rutile TiO2, (110) film at -1% biaxial strain, space group Imma / r2SCAN+rVV10 (remark: not checked against measurements) / average Ti bond length: 1.942 Å / length of the shortest bond to any titanium atom: 1.900 Å / ECoN(Ti): 5.9 / largest Ti displacement magnitude u_max from ideal positions: 0.08 Å / largest O displacement magnitude u_max from ideal positions: 0.01 Å